Simulation summary

When HgZn3CrCl8 (space group C2) is calculated with r²SCAN+U, the E_form is -1.2 eV/atom. When strontium ferrate(VI) (space group Pnma) is calculated with r²SCAN+U, the E_form is -1.7 eV/atom.